formula; symmetry; case; method; remark; result
(100)-oriented AsAuO4 surface; I-4, #82; 12.1 Å thin film; PBEsol+D3(BJ); -; calculated band gap Eg 1.54 eV
Rh-Ag-Zn compound Rh2AgZn3; Cmmm, #65; -; PBEsol+DMFT; -; "maximum PM-phase persistent d-shell moment 0.000 μ_B; max. instantaneous d moment 1.028 μ_B; ratio of the quasiparticle effective mass to the band mass 1.066"
rubidium tungsten bromide Rb2WBr6; Fm-3m, #225; (111) surface, 11.9 Å thin film; r2SCAN; -; D(E) averaged from about 0.2 eV below to about 0.2 eV above EF 1.312 states/eV per atom
PS3Se4Y8; R-3m, #166; neutral P-on-Se antisite defect (site 1 of 2), 32-site supercell; r2SCAN; -; D(E) averaged from about 0.4 eV below to about 0.4 eV above EF 0.373 states/eV per atom
β-YDS; -; W on the Si site, 1/6 substitution; HSE06; -; ΔE_sub 5.37 eV
MgAlInSnO6; R3; -; PBEsol; -; "Hill shear modulus 84.19 GPa; Young's modulus E in the Hill approximation 218.0 GPa; single-crystal elastic constant C11 323.6 GPa; single-crystal elastic constant C12 140.5 GPa; single-crystal elastic constant C13 104.4 GPa; single-crystal elastic constant C33 264.8 GPa"
yttrium iron fluoride YFeF6; C2/m, #12; -; HSE06; -; maximum local spin moment 4.360 μ_B
CsRbC2; Pnma; neutral C vacancy, 32-atom cell; LDA; doubtful; calculated largest energy gap near the Fermi level 0.895 eV
tantalum iridium silicide TaIrSi; Pnma, #62; Mn on the Ta site, 1/8 substitution; PBEsol+DMFT; -; "maximum PM-phase persistent d-shell moment 3.100 μ_B; max. instantaneous d moment 3.361 μ_B"
Pd-Ni-Cu compound Pd3NiCu2; P4/mmm, #123; (110) surface, 8.3 Å thin film; LDA; -; work function 5.38 eV
vanadium silicide V5Si; Cmmm, #65; (010) surface, 6.1 Å thin film; MGGAC; -; D(E) averaged from about 0.2 eV below to about 0.2 eV above EF 1.427 states/eV per atom
hafnium titanium telluride HfTiTe4; P-3m1, #164; I on the Te site (site 2 of 4), 1/24 substitution; rev-vdW-DF2; -; ΔE_sub -0.47 eV
mercury zinc telluride Hg2Zn3Te5; Cm, #8; (010) surface, 8.8 Å thin film; r2SCAN; -; E_surf 0.22 J m-2
Hf3ZrO8; I-42m; Sc substituting for Hf (site 2 of 2), 1 in 12; r2SCAN; -; "unit-cell edge length a 5.067 Å; lattice constant c 10.41 Å; average distance from the dopant site to its 4 nearest neighbors 2.093 Å; relative change in volume per atom -0.119 %"
cinnabar-type mercury oxide; -; Ge on the Hg site, 1/12 substitution; r2SCAN+rVV10; doubtful; ΔE_sub -1.86 eV
Sr2Au3AgGa4; C222; In substituting for Au (5-fold site), 1 in 9; r2SCAN+SOC; doubtful: it includes the strain energy of another functional's geometry; ΔE_sub 0.78 eV